LuBiO$_4$ (C2/c, monoclinic), N replacing O ($\mathrm{N_{O}}$) (3-fold site), 1/16 substitution
functional: SevenNet-0+D3(BJ) (machine-learned potential)
energy of substitution: 4.45 eV